Crystal  Case  Functional  Remark  Result
NH2/NH-terminated amorphous Si3N4 (4.3 NH2/nm², 4.3 NH/nm²)  (2,4-dimethylpentadienyl)(ethylcyclopentadienyl)ruthenium adsorbed on a full inhibitor layer of acetic acid (bound by AcOH + NH2* → C2H3O2* + NH3; 4.3 per nm²), less one molecule per cell,, supercell area 1.16 nm², p_gas = 10 Pa  transition-state theory on rev-vdW-DF2//r2SCAN+rVV10  not checked against measurements; one patch of a glass that a learned potential made; the slab has a lower form; with estimated vibrations  log10 of the equilibrium fractional coverage of the molecular (non-dissociated) precursor state at 250 °C, ignoring its reactions -7.1
amorphous Al2O3 with 7.2 OH per nm²  tetrakis(dimethylamido)molybdenum adsorbed, 1.11 nm² cell, gas at 10 Pa  transition-state theory on HSE06-D3(BJ)//r2SCAN+rVV10  not checked against measurements; a lower, reacted state exists; a structure isn't fully relaxed; one patch of a glass that a learned potential made; the slab has a lower form  log10 of the equilibrium fractional coverage of the molecular (non-dissociated) precursor state at 250 °C, ignoring its reactions -5.8
clean Mo(110) surface  3-hexyne adsorbed, supercell area 1.12 nm², p_gas = 10 Pa  transition-state theory on optB88-vdW//r2SCAN+rVV10  not checked against measurements  log10 of the equilibrium fractional coverage of the molecular (non-dissociated) precursor state at 250 °C, ignoring its reactions 0.0
clean Cu(111) surface  HfCl4 adsorbed on a full inhibitor layer of CF3COOH (bound by CF3COOH → C2O2F3* + ½ H2; 6.1 per nm²), less one molecule per cell,, supercell area 1.48 nm², p_gas = 10 Pa  transition-state theory on rev-vdW-DF2//r2SCAN+rVV10  not checked against measurements; it binds more strongly between the inhibitors; rates may be too high at low temperature; with estimated vibrations  log10 of the equilibrium fractional coverage of the molecular (non-dissociated) precursor state at 250 °C, ignoring its reactions -8.8
AlN(0001), with NH2 on three in four of the top Al atoms and NH3 on the rest  trichloro(cyclopentadienyl)hafnium adsorbed, 1.00 nm² cell, gas at 10 Pa  transition-state theory on ωB97M-V//r2SCAN+rVV10  not checked against measurements; the polar slab has an unscreened field  log10 of the equilibrium fractional coverage of the molecular (non-dissociated) precursor state at 250 °C, ignoring its reactions -7.2
methyl-functionalized amorphous SiO2 (model of SiOCH) with 2.8 Si-CH3/nm² and 1.4 OH/nm²  trimethoxy(phenyl)silane adsorbed, supercell area 1.45 nm², p_gas = 10 Pa  transition-state theory on optB88-vdW//r2SCAN+rVV10  not checked against measurements; one patch of a glass that a learned potential made; the slab may have a lower form  log10 of the equilibrium fractional coverage of the molecular (non-dissociated) precursor state at 250 °C, ignoring its reactions -2.8
amorphous WO3 surface bearing 4.1 OH groups per square nanometer, a model of the native oxide on W metal  tricarbonyl(trimethylenemethane)ruthenium adsorbed on a full inhibitor layer of trimethoxy(propyl)silane (bound by Si(nPr)(OMe)3 + H* → SiC5H13O2* + CH4O; 2.0 per nm²), supercell area 1.46 nm², p_gas = 10 Pa  transition-state theory on optB88-vdW//r2SCAN+rVV10  not checked against measurements; one patch of a glass that a learned potential made; with estimated vibrations  log10 of the equilibrium fractional coverage of the molecular (non-dissociated) precursor state at 250 °C, ignoring its reactions -7.4
clean W(110) surface  Mo(CO)6 adsorbed on a full inhibitor layer of ethanethiol (bound by EtSH → C2H5S* + ½ H2; 6.1 per nm²), supercell area 1.48 nm², p_gas = 10 Pa  transition-state theory on rev-vdW-DF2//r2SCAN+rVV10  not checked against measurements; with estimated vibrations  log10 of the equilibrium fractional coverage of the molecular (non-dissociated) precursor state at 250 °C, ignoring its reactions -10.9
a-HfO2 slab with 6.7 surface OH per nm²  bis(cyclopentadienyl)dimethylhafnium adsorbed, supercell area 1.19 nm², p_gas = 10 Pa  transition-state theory on ωB97M-V//r2SCAN+rVV10  not checked against measurements; one patch of a glass that a learned potential made  log10 of the equilibrium fractional coverage of the molecular (non-dissociated) precursor state at 250 °C, ignoring its reactions -2.1
Cu2O(100) model of the Cu native oxide, with 5.6 bridging OH sites per nm²  MoCl5 adsorbed on a full inhibitor layer of acetic acid (bound by AcOH + OH* → C2H3O2* + H2O; 5.6 per nm²), supercell area 1.43 nm², p_gas = 10 Pa  transition-state theory on rev-vdW-DF2//r2SCAN+rVV10  not checked against measurements; its electronic state is in doubt; with estimated vibrations  log10 of the equilibrium fractional coverage of the molecular (non-dissociated) precursor state at 400 °C, ignoring its reactions -8.3
amorphous TiO2 with 4.1 OH per nm²  H2O adsorbed on a full inhibitor layer of 3-hexyne (bound by hexyne + H* → C6H11*; 2.7 per nm²), 1.46 nm² cell, gas at 10 Pa  transition-state theory on rev-vdW-DF2//r2SCAN+rVV10  r2SCAN+rVV10 missed its lab check on layers' densities and losses; one patch of a glass that a learned potential made  log10 of the equilibrium fractional coverage of the molecular (non-dissociated) precursor state at 250 °C, ignoring its reactions -5.5
amorphous MoO3 slab with a surface OH density of 4.1 per nm², modeling the native oxide on molybdenum  HfCl4 adsorbed, supercell area 1.46 nm², p_gas = 10 Pa  transition-state theory on optB88-vdW//r2SCAN+rVV10  not checked against measurements; one patch of a glass that a learned potential made  log10 of the equilibrium fractional coverage of the molecular (non-dissociated) precursor state at 250 °C, ignoring its reactions -3.8